MnFe2Ir (space group P4/mmm) by r2SCAN → intensity reflection coefficient at 450 nm 66 %, intensity reflection coefficient at 550 nm 66 %, intensity reflection coefficient at 633 nm 66 %, intensity reflection coefficient at 650 nm 65 %
Y3MgAg2 (space group P4/mmm) by r2SCAN → intensity reflection coefficient at 450 nm 45 %, intensity reflection coefficient at 550 nm 49 %, intensity reflection coefficient at 633 nm 52 %, intensity reflection coefficient at 650 nm 52 %
Ta2MoPd (space group P4/mmm) by r2SCAN → intensity reflection coefficient at 450 nm 58 %, intensity reflection coefficient at 550 nm 55 %, intensity reflection coefficient at 633 nm 53 %, intensity reflection coefficient at 650 nm 53 %
MgNiSn4 (space group I4/mcm) by r2SCAN → intensity reflection coefficient at 450 nm 69 %, intensity reflection coefficient at 550 nm 69 %, intensity reflection coefficient at 633 nm 67 %, intensity reflection coefficient at 650 nm 66 %
La2Nb3Si4 (space group P21/c) by r2SCAN → intensity reflection coefficient at 450 nm 48 %, intensity reflection coefficient at 550 nm 49 %, intensity reflection coefficient at 633 nm 49 %, intensity reflection coefficient at 650 nm 49 %
HfZrFe4 (space group F-43m) by r2SCAN → intensity reflection coefficient at 450 nm 55 %, intensity reflection coefficient at 550 nm 59 %, intensity reflection coefficient at 633 nm 60 %, intensity reflection coefficient at 650 nm 60 %
SrAg4Ge2 (space group Cmmm) by r2SCAN → intensity reflection coefficient at 450 nm 52 %, intensity reflection coefficient at 550 nm 54 %, intensity reflection coefficient at 633 nm 54 %, intensity reflection coefficient at 650 nm 56 %
L21 ScAu2In by r2SCAN → intensity reflection coefficient at 450 nm 47 %, intensity reflection coefficient at 550 nm 60 %, intensity reflection coefficient at 633 nm 65 %, intensity reflection coefficient at 650 nm 66 %
Cu2ZnAl (space group P4/mmm) by r2SCAN → intensity reflection coefficient at 450 nm 65 %, intensity reflection coefficient at 550 nm 61 %, intensity reflection coefficient at 633 nm 56 %, intensity reflection coefficient at 650 nm 55 %
Pd8AlP2 (space group C2/m) by r2SCAN → intensity reflection coefficient at 450 nm 51 %, intensity reflection coefficient at 550 nm 55 %, intensity reflection coefficient at 633 nm 57 %, intensity reflection coefficient at 650 nm 58 %
Er4YAl15 (space group R-3m) by r2SCAN → intensity reflection coefficient at 450 nm 61 %, intensity reflection coefficient at 550 nm 61 %, intensity reflection coefficient at 633 nm 62 %, intensity reflection coefficient at 650 nm 62 %
Zr5Ru6Zn (space group Immm) by r2SCAN → intensity reflection coefficient at 450 nm 51 %, intensity reflection coefficient at 550 nm 49 %, intensity reflection coefficient at 633 nm 50 %, intensity reflection coefficient at 650 nm 50 %